First-principles data

Within r²SCAN+rVV10, the (21$\bar{3}$0)-oriented 180° domain wall in BeO with the wurtzite structure (an IDB* with a kink every 2½ cells, whose step moves those kinks) is found to have an average bond length of Be in the domain interior of 1.643 Å, a mean Be bond length at the domain wall of 1.635 Å and a mean bond length of Be at the moving wall's transition state of 1.633 Å.